| compound | functional | remark | result |
|---|---|---|---|
| single Ag adatom on a pseudomorphic Ag monolayer on Ru(0001) | DFT-PBEsol | not checked against measurements; the added element's arrangement is assumed | hopping barrier along the easiest diffusion direction 0.050 eV |
| individual Co atom on the (110) surface of Cu | DFT-PBEsol | the same calculation in r2SCAN+rVV10 missed its lab check on barriers | hopping barrier along the easiest diffusion direction 0.370 eV; adatom migration barrier for hopping in the second most favorable direction 1.707 eV; surface exchange barrier 0.280 eV |